Calculations on monoclinic AgCuFeF₆ in C2/c, No. 15 with r2SCAN+U yield a root-mean-square displacement of Ag along one axis at 0 K of 0.048 Å, a root-mean-square displacement of Cu along one axis at 0 K of 0.048 Å, a root-mean-square displacement of Fe along one axis at 0 K of 0.046 Å and a root-mean-square displacement of F along one axis at 0 K of 0.069 Å.
Calculations on orthorhombic VRhAs in Pnma, No. 62 with r2SCAN meta-GGA yield a root-mean-square displacement of V along one axis at 0 K of 0.043 Å, a root-mean-square displacement of Rh along one axis at 0 K of 0.033 Å and a root-mean-square displacement of As along one axis at 0 K of 0.035 Å.
Calculations on trigonal Rb₂LuScS₄ in P3̄m1, No. 164 with r2SCAN+rVV10 yield a root-mean-square displacement of Rb along one axis at 0 K of 0.049 Å, a root-mean-square displacement of Lu along one axis at 0 K of 0.033 Å, a root-mean-square displacement of Sc along one axis at 0 K of 0.048 Å and a root-mean-square displacement of S along one axis at 0 K of 0.051 Å.
With r2SCAN meta-GGA, we obtain for orthorhombic SrMg₂Pt in Cmcm, No. 63 a root-mean-square displacement of Sr along one axis at 0 K of 0.047 Å, a root-mean-square displacement of Mg along one axis at 0 K of 0.061 Å and a root-mean-square displacement of Pt along one axis at 0 K of 0.036 Å.
Calculations on tetragonal NaBa₄CuO₄(CO₃)₂ in I4̄2m, No. 121 with r2SCAN meta-GGA yield a root-mean-square displacement of Na along one axis at 0 K of 0.057 Å, a root-mean-square displacement of Ba along one axis at 0 K of 0.037 Å, a root-mean-square displacement of Cu along one axis at 0 K of 0.037 Å, a root-mean-square displacement of C along one axis at 0 K of 0.055 Å and a root-mean-square displacement of O along one axis at 0 K of 0.069 Å.
Calculations on Co2(OH)3Cl in C2/m with r2SCAN+U yield a root-mean-square displacement of Co along one axis at 0 K of 0.045 Å, a root-mean-square displacement of O along one axis at 0 K of 0.060 Å, a root-mean-square displacement of H along one axis at 0 K of 0.139 Å and a root-mean-square displacement of Cl along one axis at 0 K of 0.057 Å.
Calculations on Na3GdBr6 in P21/c with r2SCAN+rVV10 yield a root-mean-square displacement of Na along one axis at 0 K of 0.085 Å, a root-mean-square displacement of Gd along one axis at 0 K of 0.041 Å and a root-mean-square displacement of Br along one axis at 0 K of 0.057 Å.
With r2SCAN meta-GGA, we obtain for tetragonal BaAg₂Sn₂ in I4/mmm, No. 139 a root-mean-square displacement of Ba along one axis at 0 K of 0.041 Å, a root-mean-square displacement of Ag along one axis at 0 K of 0.050 Å and a root-mean-square displacement of Sn along one axis at 0 K of 0.044 Å.
Calculations on Sr2ScTaO6 in P21/c with r2SCAN meta-GGA yield a root-mean-square displacement of Sr along one axis at 0 K of 0.041 Å, a root-mean-square displacement of Sc along one axis at 0 K of 0.038 Å, a root-mean-square displacement of Ta along one axis at 0 K of 0.026 Å and a root-mean-square displacement of O along one axis at 0 K of 0.059 Å.
With r2SCAN meta-GGA, we obtain for PbFCl-type ZrOS a root-mean-square displacement of Zr along one axis at 0 K of 0.033 Å, a root-mean-square displacement of O along one axis at 0 K of 0.050 Å and a root-mean-square displacement of S along one axis at 0 K of 0.046 Å.
Calculations on cubic Ag₃TaTe₄ in P4̄3m, No. 215 with r2SCAN+rVV10 yield a root-mean-square displacement of Ag along one axis at 0 K of 0.050 Å, a root-mean-square displacement of Ta along one axis at 0 K of 0.034 Å and a root-mean-square displacement of Te along one axis at 0 K of 0.043 Å.
With r2SCAN meta-GGA, we obtain for orthorhombic KFe₂Se₃ in Cmcm, No. 63 a root-mean-square displacement of K along one axis at 0 K of 0.082 Å, a root-mean-square displacement of Fe along one axis at 0 K of 0.048 Å and a root-mean-square displacement of Se along one axis at 0 K of 0.051 Å.
Calculations on cubic ordered Ba₀.₂₅Ca₀.₇₅F₂ in Pm3̄m, No. 221 with r2SCAN meta-GGA yield a root-mean-square displacement of Ba along one axis at 0 K of 0.035 Å, a root-mean-square displacement of Ca along one axis at 0 K of 0.049 Å and a root-mean-square displacement of F along one axis at 0 K of 0.065 Å.
With r2SCAN meta-GGA, we obtain for trigonal KCdZn₂(BO₃)₂F in P3̄1c, No. 163 a root-mean-square displacement of K along one axis at 0 K of 0.064 Å, a root-mean-square displacement of Cd along one axis at 0 K of 0.038 Å, a root-mean-square displacement of Zn along one axis at 0 K of 0.043 Å, a root-mean-square displacement of B along one axis at 0 K of 0.054 Å, a root-mean-square displacement of O along one axis at 0 K of 0.061 Å and a root-mean-square displacement of F along one axis at 0 K of 0.079 Å.
With r2SCAN meta-GGA, we obtain for tetragonal K₂Na(NH₂)₃ in P4₂/m, No. 84 a root-mean-square displacement of K along one axis at 0 K of 0.069 Å, a root-mean-square displacement of Na along one axis at 0 K of 0.071 Å, a root-mean-square displacement of N along one axis at 0 K of 0.084 Å and a root-mean-square displacement of H along one axis at 0 K of 0.173 Å.
With r2SCAN+U, we obtain for orthorhombic CaV₂O₅ in Pmmn, No. 59 a root-mean-square displacement of Ca along one axis at 0 K of 0.048 Å, a root-mean-square displacement of V along one axis at 0 K of 0.037 Å and a root-mean-square displacement of O along one axis at 0 K of 0.058 Å.